DFT results

Q: What does hybrid DFT (HSE06) give for an ultrathin sheet of SbBO₃?
A: The E_vac − E_CBM is 1.72 eV.

Q: What does DFT (r2SCAN) give for the (100) surface of FePd3 [I4/mmm] (3.8 Å film)?
A: The mean nearest-neighbour (NN) spacing is 2.560 Å, the film thickness (nucleus to nucleus) is 2.455 Å and the min. internuclear distance is 2.531 Å.

Q: What does hybrid DFT (HSE06) give for substitutional Si on the Ga site (SiGa) (next to 1 N) in Ga₃N₂P [P3m1, no. 156] (1 of 12 replaced)?
A: The substitution energy E_sub is 0.02 eV.

Q: What does MACE-MPA-0 (machine-learned potential) give for the Sc-Pt-Ni-Ga compound ScPtNiGa [P6̄m2, no. 187]?
A: The enthalpy of formation is -0.82 eV/atom.

Task: estimate the hybrid DFT (HSE06) result for the (010) face of GeSiN₂O [Cc, no. 9] (t_film = 8.5 Å).
Answer: theoretical electronic band gap 3.86 eV

Q: What does hybrid DFT (HSE06) give for substitutional Na on the Au site (NaAu) in A15 Ta₃Au [Pm3̄n, no. 223] (1 of 8 replaced) (remark: doubtful: it includes the strain energy of another functional's geometry)?
A: The substitution energy E_sub is 4.12 eV.

Q: What does hybrid DFT (HSE06) give for a neutral Au vacancy in Ta3Nb2Au [P4/mmm] (24-atom cell)?
A: The average DOS within approximately ±0.4 eV of the Fermi level is 0.791 states/eV per atom.

Task: estimate the hybrid DFT (HSE06) result for the (100) face of cesium tetrabromogallate [Pnma, no. 62] (t_film = 12.2 Å).
Answer: mean nearest-neighbour (NN) spacing 2.569 Å, film thickness (nucleus to nucleus) 11.87 Å and min. internuclear distance 2.320 Å

Q: What does DFT (PBEsol) give for the indium gallium aluminum selenide InGa₂AlSe₆ [C2/c, no. 15]?
A: The theoretical electronic band gap is 0.32 eV.

Task: estimate the rVV10 result for Ge substituting for Hg in montroydite (HgO) [Pnma] (1 in 16).
Answer: theoretical energy separation between the highest filled and lowest empty states 0.137 eV

Task: estimate the r2SCAN+SOC result for the (100) face of rubidium magnesium silver telluride RbMgAgTe₂ [I4̄m2, no. 119] (t_film = 11.2 Å) (remark: doubtful: it includes the strain energy of another functional's geometry).
Answer: specific surface energy 0.44 J/m2

Q: What does DFT (r2SCAN) give for CaCoS₂O₈ [C2/m, no. 12]?
A: The unit cell dimension a is 7.988 Å, the lattice parameter b is 5.238 Å and the lattice parameter c is 7.071 Å.

Q: What does PBEsol+DMFT give for a neutral Ni vacancy (VNi) (4-fold site) in gold nickel selenide AuNi₅Se₈ [F4̄3m, no. 216] (supercell size: 28 atoms)?
A: The maximum dynamically screened moment of a d shell in the paramagnetic state is 0.146 Bohr magnetons and the largest instantaneous d-shell magnetic moment is 1.094 Bohr magnetons.

Task: estimate the DFT (r2SCAN) result for a neutral Ti-on-V antisite (next to 4 Ti and 4 V) in TiV2Ir [F-43m] (32-atom cell, from the pure elements).
Answer: formation enthalpy 0.17 eV

Q: What does DFT (PBEsol) give for the Ru-Ir-Cu-Al compound Ru₂Ir₂CuAl₃ [R3̄m, no. 166]?
A: The lowest zone-center optical phonon frequency (negative if imaginary) is 120.7 cm⁻¹.

Task: estimate the DFT (PBEsol) result for a neutral Se vacancy (VSe) in Pb₆S₃Se₂Te [P3̄m1, no. 164] (36-atom supercell, referenced to the pure elements).
Answer: formation enthalpy 2.10 eV

Task: estimate the hybrid DFT (HSE06) result for the (010) face of Sr-Mg-Pt-Sn compound Sr₂MgPt₂Sn₃ [Cm, no. 8] (t_film = 11.1 Å).
Answer: average DOS within approximately ±0.2 eV of the Fermi level 0.349 states/eV per atom

Q: What does DFT (PBEsol) give for the (101) face of Co-Pt compound CoPt [P4/nmm, no. 129] (t_film = 10.0 Å)?
A: The specific surface energy is 2.23 J/m2.

Q: What does hybrid DFT (HSE06) give for substitutional Cr on the Ni site (CrNi) in lanthanum nickel platinum oxide La₂NiPtO₆ [C2/m, no. 12] (1 of 4 replaced) (remark: not the ground state)?
A: The theoretical widest DOS gap near the Fermi level E_F is 1.940 eV, the theoretical energy separation between the highest filled and lowest empty states is 0.000 eV and the M_tot per cell is 10 Bohr magnetons.

Task: estimate the DFT (r2SCAN) result for europium oxybromide [P4/nmm, no. 129].
Answer: average DOS within approximately ±0.2 eV of the Fermi level 0.418 states/eV per atom, spin polarization near the Fermi level 99.95 % and largest atomic spin magnetic moment 5.922 Bohr magnetons

Q: What does DFT (LDA) give for Ba₂AgSbO₆ [I4/m, no. 87] (remark: doubtful: it includes the strain energy of another functional's geometry)?
A: The enthalpy of formation is -2.10 eV/atom.

Task: estimate the DFT (r2SCAN) result for a neutral B vacancy (VB) in a sheet of boron monoselenide (supercell size: 36 atoms).
Answer: thickness between the outermost atoms 3.779 Å and maximum host-atom displacement Δr_max 1.629 Å

Task: estimate the PET-MAD-S 1.6+D3(BJ) (machine-learned potential) result for Be₂Zn₂Te₃Se [Pm, no. 6].
Answer: V/N 23.6 Å^3/atom

Q: What does DFT (r2SCAN) give for Sr2Pd4Ge3Si [P-4m2]?
A: The average DOS within approximately ±0.4 eV of the Fermi level is 0.479 states/eV per atom.